First-principles data

According to rev-vdW-DF2, As incorporated on the S sublattice (As_S) (site 3 of 3) in trigonal TaMoS₃Se (P3m1, no. 156) (8.33% As-doped) (remark: doubtful: the average over energy may be far from the value at the Fermi level itself, and can even change the other way) has a DOS near E_F (about ±0.4 eV) of 0.387 states/eV per atom.
At the GGA-PBEsol level, a neutral In vacancy (V_In) (site 2 of 3) in hexagonal In₇Bi (P6̄m2, no. 187) (24 atoms per supercell) shows a DOS near E_F (about ±0.4 eV) of 0.524 states/eV per atom.
According to GGA-PBEsol, Nb₂AlC MAX phase (P6₃/mmc, no. 194) has a DOS near E_F (about ±0.4 eV) of 0.362 states/eV per atom.
According to LDA, HfZr2AlC4 (Pmmm) has a DOS near E_F (about ±0.4 eV) of 0.378 states/eV per atom.
According to PW91, tetragonal RuCoAl₂ (I4/mmm, no. 139) (remark: doubtful) has a DOS near E_F (about ±0.4 eV) of 0.490 states/eV per atom.
According to MS2, V3BiSb (R-3m) has a DOS near E_F (about ±0.4 eV) of 0.812 states/eV per atom.
At the r²SCAN level, N incorporated on the O sublattice (N_O) in cubic NbO (Pm3̄m, no. 221) (sublattice concentration 1/12) shows a DOS near E_F (about ±0.4 eV) of 0.317 states/eV per atom.
According to GGA-PBEsol, a neutral N vacancy (V_N) in tetragonal Cu₂NF (P4̄m2, no. 115) (32 atoms per supercell) has a DOS near E_F (about ±0.4 eV) of 0.377 states/eV per atom.
At the WC level, As incorporated on the Ge sublattice (As_Ge) in half-Heusler LiAlGe (sublattice concentration 1/16) shows a DOS near E_F (about ±0.4 eV) of 0.095 states/eV per atom.
At the r2SCAN+SOC level, Hf2Ta2NbC5 (Cm) shows a DOS near E_F (about ±0.4 eV) of 0.258 states/eV per atom.
At the r2SCAN+D3(BJ) level, S incorporated on the Se sublattice (S_Se) (site 4 of 6) in monoclinic HfTaSe₃Te (Pm, no. 6) (sublattice concentration 1/12) shows a DOS near E_F (about ±0.4 eV) of 0.398 states/eV per atom.
At the GGA-PBEsol level, Ba incorporated on the Sr sublattice (Ba_Sr) in hexagonal SrPd₅ (P6/mmm, no. 191) (sublattice concentration 1/6) shows a DOS near E_F (about ±0.4 eV) of 0.846 states/eV per atom.
According to LDA, trigonal TaNb₂V₃N₆ (P31m, no. 157) has a DOS near E_F (about ±0.4 eV) of 0.548 states/eV per atom and an alloy formation enthalpy from the P3m1 parent compounds NbVN₂ and TaVN₂ of -0.771 meV/atom.
At the r²SCAN level, triclinic Zr₃CN₂ (P1̄, no. 2) shows a DOS near E_F (about ±0.4 eV) of 0.273 states/eV per atom.
At the r²SCAN level, P incorporated on the Se sublattice (P_Se) (next to 3 Cu and 1 Zn) in rhombohedral CuZnSe₂ (R3m, no. 160) (25% P-doped) shows a DOS near E_F (about ±0.4 eV) of 0.521 states/eV per atom.
According to GFN1-xTB (tight binding), trigonal GeSi₄C (P3m1, no. 156) ((0001) biaxial strain ε_∥ = -2%, ordered-cell indexing) has a DOS near E_F (about ±0.4 eV) of 0.227 states/eV per atom.
At the r²SCAN level, W incorporated on the Mo sublattice (W_Mo) in hexagonal NbMoN₂ (P6̄m2, no. 187) (sublattice concentration 1/9) shows a DOS near E_F (about ±0.4 eV) of 0.554 states/eV per atom.
According to optB88-vdW, a neutral N vacancy (V_N) (next to 4 Mo and 2 W) in orthorhombic WMoN₂ (Pmc2₁, no. 26) (32 atoms per supercell) has a DOS near E_F (about ±0.4 eV) of 0.403 states/eV per atom.
At the GGA-PBEsol level, a neutral Al vacancy (V_Al) (next to 4 Ag and 8 Al) in tetragonal Ag₃Al₄ (I4/mmm, no. 139) (35 atoms per supercell) (remark: doubtful) shows a DOS near E_F (about ±0.4 eV) of 0.336 states/eV per atom.
At the LDA level, Mn incorporated on the Ni sublattice (Mn_Ni) in rammelsbergite (NiAs₂) (25% Mn-doped) shows a DOS near E_F (about ±0.4 eV) of 0.347 states/eV per atom.
At the r²SCAN level, PdNiAs (P31m) shows a DOS near E_F (about ±0.4 eV) of 0.560 states/eV per atom.
According to GGA-PBEsol, a neutral interstitial N atom (Nᵢ) in rhombohedral Y₃Au₄ (R3̄, no. 148) (28 atoms per supercell) has a DOS near E_F (about ±0.4 eV) of 0.572 states/eV per atom.
At the r²SCAN level, neutral antisite Co on the Fe sublattice (Co_Fe) in orthorhombic FeCoB₂ (Pmn2₁, no. 31) (32 atoms per supercell) shows a DOS near E_F (about ±0.4 eV) of 0.460 states/eV per atom, a spin polarization near the Fermi level of -39.15 %, a net magnetic moment of the simulation cell (spin only) of 8.331 μ_B and a maximum spin magnetic moment on a single atom of 1.716 μ_B.
At the r²SCAN level, a neutral Ge vacancy (V_Ge) in hexagonal Ti₅Ge₃ (P6₃/mcm, no. 193) (32 atoms per supercell) shows a DOS near E_F (about ±0.4 eV) of 0.790 states/eV per atom.